We ran ωB97M-V//ωB97X-D3(BJ) on gaseous CoCl(NH2) (name: amidochlorocobalt) and found that its anion relaxation energy (E_relaxed − E_neutral geometry) is -0.06 eV. We ran ωB97M-V/SMD//B3LYP-D4 on the breaking of the Ti-O bond in a cluster model of TiO2, Ti(OH)2F-OTi(OH)3, on reaction with HF2⁻ in the aqueous phase (plus 3 explicit H2O, etchant conc. 1 M, route beginning with attachment of the incoming group to the metal) (remark: this method missed its lab check; includes the metal's uptake of water; the metal may hold too few waters; forms with a further bridge, which can be much lower, were left out) and found that its E_el(product complex) − E_el(separated reactants) is -132.7 kJ/mol.